DFT results

With HSE, we obtain for HoInTe₂ (R-3m) (remark: without spin-orbit coupling) a complexity factor of the holes in HSE06 of 1.0, a hole mass in HSE06, in the lightest direction of 0.11 mₑ, a hole mass in HSE06, in the heaviest direction of 0.19 mₑ, a least vertical distance from the holes' band to the next, near its edge, in HSE06 of 1.75 eV, an assured complexity factor of the holes in HSE06 of 1.0 and an assured density-of-states mass of the holes in HSE06 of 0.15 mₑ.
With G0W0@r²SCAN, we obtain for TlLuTe2 (R-3m) (start: r²SCAN) a least direct gap by G0W0 from r2SCAN of 2.52 eV and an excess of the least direct gap over the band gap by G0W0 from r2SCAN of 1.12 eV.
Calculations on LaWN₃ (R3c) with HSE06, of the electrons alone, at long wavelengths yield a refractive index of 3.186 and a birefringence of 0.402.
Calculations on Cd₄Te₃Se (I-42m) with r²SCAN+rVV10 yield a volume of 33.0 Å³ per atom.